Calculated properties

HSE run on GaAs (gallium arsenide), gallium on the arsenic site adjacent to substitutional nitrogen on the arsenic site (Ga_As–N_As), charge 0, spin 1, about Cs symmetry, nucleus: As with 4 Ga at 2.45 to 2.52 Å, 3.91 Å from the atom with the most spin, mean of 2 alike (remark: the ground state is unsure; the isotropic part lacks core polarization; in a test radical the isotropic part was over 25% off the all-electron value) finished: isotropic part of the ⁷⁵As hyperfine interaction = 18.9 MHz, ⁷⁵As anisotropic HFCC (A∥ − A_iso)/2 = 10.5 MHz